Calculated properties

RbAg2TlSe2 (C2/m) / DFT-r2SCAN / formation energy -0.56 eV atom⁻¹
HfNbLiCuSn4 (Pmm2) / r2SCAN-L / reflectance at 589 nm 55.96 % / real part of the complex refractive index at 589 nm 3.575 / extinction coefficient k at 589 nm 3.397 / real part of the complex refractive index at 193 nm 1.013 / extinction coefficient k at 193 nm 2.578
Ag2Mo2O7 (P-1), +2% biaxial strain in the (100) plane / DFT-PBEsol / strain energy 2.293 meV per atom / mean in-plane stress σ_∥ (positive = tensile) 1.360 GPa
Ti4AlPbC2 (P-6m2) / PET-OMat-S (machine-learned potential) / V/N 14.9 Å³/atom
AgRu2Al3In (Amm2), +3.6% biaxial strain parallel to (001) / r2SCAN+SOC / density of states within about 0.4 eV of the Fermi energy 0.399 states/eV per atom
SnGeSe2 (Pmn21), +0.5% uniaxial strain along [100] / r2SCAN+rVV10 / computed energy band gap 0.79 eV
Mg3Y3PtAuAl (P-6) / DFT-HSE06 / computed energy band gap 0.00 eV
PtIn2 (I4/mcm) / DFT-PBEsol / formation energy -0.41 eV atom⁻¹
RbKPb2As2 (P3m1) / DFT-PBEsol / Debye temperature Θ_D from the average sound velocity 156.2 K
CaInSbSe (R3m) / rMS-RPBEl / harmonic mean of the directional hole effective masses 0.160 m_e
Cu2FeGeSe4 (Pmn21) / DFT (LDA) (remark: not the ground state; doubtful: it includes the strain energy of another functional's geometry) / formation energy -0.01 eV atom⁻¹
Ba2FePbS6 (P4/mmm) / DFT-PBEsol / formation energy -0.82 eV atom⁻¹
Ti3Bi2Sb (Cmcm), on the lattice of Hf3Bi2Sb / DFT-r2SCAN / computed energy band gap 0.00 eV
Fe4CoNi3 (P4mm) / DFT-PBEsol / highest spin moment of any atom 2.450 μ_B
HfSn3S7Se (R3m), -1.6% biaxial strain parallel to (0001) / TASK / harmonic mean of the directional hole effective masses 0.932 m_e
C4H9N5 (C2/c), -1% biaxial strain in the (001) plane / B3PW91 / computed E_g^dir 7.289 eV
BaSr4Y4 (I4/mmm), on the lattice of BaSr4Ca4 / DFT-HSE06 / computed energy band gap 0.00 eV
Hf2NbTl (Cmcm) / PET-OMat-S (machine-learned potential) / lowest Γ-point phonon frequency excluding acoustic modes (imaginary reported as negative) 53.16 cm-1
HgBrI (Cmc21), under an applied pressure of 1 GPa / r2SCAN+D3(BJ) / V/N 33.8 Å³/atom
Mo2STe3 (P3m1), +3% biaxial strain in the (0001) plane / rev-vdW-DF2 / strain energy 20.69 meV per atom / mean in-plane stress σ_∥ (positive = tensile) 4.563 GPa
AuRh7 (Fm-3m) / BLYP / formation energy 0.12 eV atom⁻¹
CuP2MoSe6 (C2/m) / DFT-HSE06 / net magnetic moment μ 0.07 Bohr magnetons per atom
Hf6CoSe2 (P-62m) / PBEsol+DMFT / max. long-lived d moment (PM state) 0.100 μ_B / largest instantaneous d-shell magnetic moment 1.439 μ_B / quasiparticle mass enhancement 1.044
MgSn2PbTe4 (P2/m) / DFT-PBEsol / density 6.655 g/cm³ / average nearest-neighbor distance ⟨d_NN⟩ 3.082 Å / lattice parameter along the a axis 7.623 Å / unit-cell parameter b 4.428 Å / c lattice constant 7.680 Å / β (conventional cell) 109.5 degrees
Zr4C2NO (Cmmm) / DFT-PBEsol / density of states within about 0.4 eV of the Fermi energy 0.284 states/eV per atom
Ti6Ga2Se (Fm-3m) / optB86b-vdW (remark: doubtful: the gap is so narrow that the bands may be inverted) / harmonic mean of the directional hole effective masses 0.638 m_e
GaBAs2 (P-4m2) / evGW0@r2SCAN / computed energy band gap 1.27 eV
CrAu3 (P63/mmc), spins 90° spiral / DFT-PBEsol / density of states within about 0.4 eV of the Fermi energy 0.475 states/eV per atom / highest spin moment of any atom 3.567 μ_B / relative energy (ferromagnetic start = 0) -86.98 meV per Cr atom
Zn2OS (Pmmn) / mTASK / harmonic mean of the directional hole effective masses 0.594 m_e
VCoGe (I4mm) / PBEsol+DMFT / computed energy band gap 0.00 eV
CsK2TlCl4 (P2/m), +1% biaxial strain parallel to (010) / DFT-r2SCAN / lattice parameter along the a axis 7.997 Å / unit-cell parameter b 4.528 Å / c lattice constant 8.123 Å / density 3.330 g/cm³ / average nearest-neighbor distance ⟨d_NN⟩ 3.197 Å / distance from potassium to the closest atom in its first coordination shell 3.119 Å
InAl2B5N8 (P3m1) / HSE06+D3(BJ) / V/N 10.7 Å³/atom